First-principles data

Formula	Space group	Case	Method	Remark	Result
Mo2C	Pbcn	Pd migration by the vacancy mechanism, on Mo's site, paired with a vacancy of Mo, axes a < c < b	RPBE on r2SCAN geometries	not checked against measurements	solute-vacancy binding energy (positive if they attract) 0.43 eV
monoclinic ZrO2	-	pair made of magnesium at the zirconium position and chlorine at the oxygen position, charge 0, spin 1/2, on the O site with 3 Zr at a mean 2.09 Å, about C1 symmetry, nucleus: Zr with 7 O at 2.09 to 2.21 Å and 1 Cl at 3.26 Å, 2.14 Å from the atom with the most spin	DFT-HSE06	this charge is never the stable one; the isotropic part lacks core polarization	axial ⁹¹Zr hyperfine coupling b (A∥ = a + 2b) -0.55 MHz
hydroxylated anatase TiO2(001), with 4.7 terminal OH per nm²	-	reaction O-H* + O-Ti(C5H5)(NMe2)2* → (O)2Ti(C5H5)(NMe2)* + HNMe2 (later ligand exchange; following O-H* + TiCp(NMe2)3 → O-Ti(C5H5)(NMe2)2* + HNMe2; the grafted Ti is bonded to one O of the surface), 1.28 nm² cell	r2SCAN+rVV10	-	zero-point correction to the reaction energy (to the separated products) 0.01 eV
H2 adsorbed on the Ru/Si-terminated (110) facet of RuSi with CsCl-type structure at an Si precoverage of 14.4 per nm²	-	0.97 nm² cell	rev-vdW-DF2	this method missed its lab check on clean surfaces; it binds differently on the clean surface	change in adsorption energy from the clean surface (positive if weaker) 0.29 eV